First-principles data

Q: What does PBEsol on HSE06 geometries give for a defect pair of an interstitial C atom and a substitutional C atom (C_{i}–C_{Si}) in silicon (charge -1, spin 1/2, about C2v symmetry, nucleus: Si with 4 Si at 2.34 to 2.36 Å, 3.43 Å from the atom with the most spin, mean of 4 alike) (remark: the isotropic part lacks core polarization)?
A: The isotropic HFCC of ²⁹Si is -27.9 MHz and the anisotropic ²⁹Si hyperfine constant b (A∥ = a + 2b) is -3.30 MHz.

Q: What does RPBE on rescaled PBEsol geometries give for the (6-1-50) surface of Ru (space group P63/mmc) (unreconstructed, terrace ending in a close pair of planes, vicinal to (10-10), second lowest-energy edge termination in PBEsol, whose least coordinated atom is Ru with 5 neighbours) (remark: not checked against measurements)?
A: The work function φ is 4.37 eV.
As measured, Ru (hcp, P63/mmc) has a work function of 4.8 eV (polycrystal).

Task: estimate the LAK on r²SCAN geometries result for an O atom (bonded to 2 In and 1 Ga; 2.95 Å from the defect) at an O vacancy holding two H (charge +2; as one H on metal and a hydroxyl; the missing O was bonded to 4 In; nearest metals In at 2.0 Å, In at 2.3 Å, In at 2.4 Å, In at 2.7 Å and In at 3.6 Å) in amorphous In-Ga-Zn oxide (In:Ga:Zn = 2:1:1) (remark: such values missed their lab check; a learned potential made the glass).
Answer: ¹⁷O QCC (C_Q) 5.44 MHz

Task: estimate the HSE06 on r²SCAN geometries result for an O atom (bonded to 1 Ga and 3 Zn; 3.50 Å from the defect) at an O vacancy (charge 0; the missing O was bonded to 2 Ga and 2 Zn; nearest metals Zn at 1.7 Å, Ga at 1.8 Å, Ga at 1.8 Å, Zn at 2.6 Å and Zn at 3.1 Å) in amorphous Ga-Zn-O with Ga:Zn = 1:1 (remark: such values missed their lab check; a learned potential made the glass).
Answer: ¹⁷O QCC (C_Q) 2.17 MHz

Q: What does r²SCAN + SOC give for MoCoB (space group Pnma) (r2SCAN structure, axes b < a < c)?
A: The ballistic conductance per unit area across the (111) plane is 0.232 ×10¹⁵ S/m².

Q: What does ωB97X-D3(BJ) give for gaseous TaO2Cl⁺ (doublet, cation of: chlorodioxotantalum)?
A: The Hirshfeld atomic charge of Ta is 1.24 e, the lowest O Hirshfeld atomic charge is -0.20 e, the highest Hirshfeld charge on any O atom is -0.07 e, the Hirshfeld atomic charge of Cl is 0.03 e, the unpaired spin population on tantalum from Hirshfeld analysis is -0.08 and the lowest Hirshfeld atomic spin density among the O atoms is 0.23.

Task: estimate the DD-PBE0 result for a substitutional nitrogen impurity (N_O) in amorphous In-Ga-Zn-O of composition In:Ga:Zn = 4:1:1 (on the oxygen site formerly bound to gallium at 1.98 Å, zinc at 2.05 Å and indium at 2.11 and 2.21 Å, Fermi energy at the conduction band edge, with respect to ½N2 and ½O2) (remark: a learned potential made the glass; not checked against measurements, and a related check on crystals missed; one site in one model; may include the glass's own relaxation; includes a lasting rearrangement of the glass).
Answer: defect formation energy E^f[X^q] for q = +1 5.41 eV

Q: What does ωB97M-V/SMD//B3LYP-D4 give for the fourth intermediate in the aqueous cleavage of the Zr-O bond of Zr(OH)3-OZr(OH)3 (a cluster model of ZrO2) by HO2⁻ (keeping its O-O bond) (3 further explicit waters, etchant at 1 mol/L, a path on which the metal first binds the new group; at this point: with the bond whole and a new group other than water on the metal)?
A: The WBI(Zr–O_leaving) is 0.40, the charge of the central Zr in Knizia's intrinsic atomic orbital scheme is 1.71 e and the leaving O atom charge (IAO) is -0.83 e.

Q: What does HSE06 hybrid DFT give for interstitial Ti in 4H-SiC (space group P63mc) (4H polytype, charge +2, spin 1, about C3v symmetry, nucleus: Si with 4 C at 1.78 to 2.05 Å and 1 Ti at 2.22 Å, 2.22 Å from the atom with the most spin, mean of 3 alike) (remark: the isotropic part lacks core polarization)?
A: The isotropic HFCC of ²⁹Si is 2.87 MHz and the anisotropic ²⁹Si hyperfine constant b (A∥ = a + 2b) is -3.12 MHz.

Q: What does ωB97X-D3(BJ) give for the transition state of the gas-phase protolysis CoCp2 + HI → CoCpI + CpH (doublet path, step 2 of 2)?
A: The Co–C distance (bond broken in the reaction) is 2.04 Å, the Mayer bond order of the reaction's scissile Co–C bond is 2.04, the H–I distance (bond broken in the reaction) is 2.81 Å, the Mayer bond order of the reaction's scissile H–I bond is 0.06, the Co–I distance (bond formed in the reaction) is 3.80 Å and the Co-I Mayer bond order (bond formed by the reaction) is 0.15.

Task: estimate the harmonic transition-state theory on optB88-vdW//rev-vdW-DF2 result for the reaction of adsorbed Mo(OH)N with adsorbed H to produce adsorbed MoN and H2O on the Mo/N-terminated (001) surface of β-Mo2N (remark: the same calculation in rev-vdW-DF2 missed its lab check on barriers; the program warned about an electronic state; the saddle is only one stage's, and another may be higher; DFT didn't follow the whole path).
Answer: log10 of the forward rate constant in s⁻¹ at 200 °C, per site at unit coverages -11.3, log10 of the forward rate constant in s⁻¹ at 300 °C, per site at unit coverages -6.9, log10 of the forward rate constant in s⁻¹ at 400 °C, per site at unit coverages -3.9 and log10(k_rev/s⁻¹) at 300 °C, per site at unit coverages 7.5

Q: What does r2SCAN meta-GGA give for W at the Ga position (WGa) in monoclinic gallia (charge +3, on the Ga site with 6 O at 1.94 to 2.07 Å, atom: O with 1 W at 1.86 Å and 2 Ga at 1.94 to 2.19 Å, 1.9 Å from the defect)?
A: The QTAIM atomic charge of O in the ground state is -1.15 e and the defect-induced change in the Bader charge on oxygen is 0.15 e.

Task: estimate the r2SCAN meta-GGA result for an In atom (bonded to 5 O and 1 H; to 5 O without the defect; 2.12 Å from the defect) at interstitial H (charge -1; as H on metal; nearest metals In at 1.8 Å, In at 2.1 Å, In at 2.8 Å, In at 2.8 Å and In at 2.8 Å) in amorphous InGaZnO_x (In/Ga/Zn molar ratio 10/1/1) (remark: such values missed their lab check, which had only other elements; a learned potential made the glass; usually not the lowest form at this charge; the sign means little, as η is near 1).
Answer: ¹¹⁵In NQCC (C_Q) -176 MHz and EFG tensor asymmetry 0.99

Task: estimate the transition-state theory with Eckart tunneling on r²SCAN-D4//ωB97X-D3(BJ) result for gas-phase ligand exchange between AlF3 and SiH2Cl2 to form AlHF2 and SiHCl2F (remark: not checked against measurements).
Answer: log10 of the high-pressure-limit rate constant (cm³ molecule⁻¹ s⁻¹) at 100 °C -17.7, log10 of the high-pressure-limit rate constant (cm³ molecule⁻¹ s⁻¹) at 200 °C -17.0, log10 of the high-pressure-limit rate constant (cm³ molecule⁻¹ s⁻¹) at 300 °C -16.5 and log10 of the high-pressure-limit rate constant (cm³ molecule⁻¹ s⁻¹) at 400 °C -16.2

Task: estimate the rev-vdW-DF2//r²SCAN+rVV10 result for O2 precursor or reactant on an unpassivated α-MoO3(010) surface (intact molecule, surface coverage 0.77 nm^-2) (remark: not checked against measurements).
Answer: energy of adsorption, negative when adsorption is favorable -0.08 eV

Task: estimate the LAK on r²SCAN geometries result for a Zn atom (neighbours O at 1.98, 2.00 and 2.00 Å; H at 1.66 Å; nearest metal Zn at 2.66 Å; 1.66 Å from the defect) at an O vacancy holding two H (charge +2; as one H on metal and a hydroxyl; the missing O was bonded to 1 Ga and 3 Zn; nearest metals Zn at 1.8 Å, Zn at 1.9 Å, Zn at 2.7 Å, Ga at 3.1 Å and In at 3.4 Å) in amorphous InGaZnO4 (remark: such values missed their lab check; a learned potential made the glass).
Answer: QCC C_Q for Zn-67 -13.0 MHz and EFG tensor asymmetry 0.50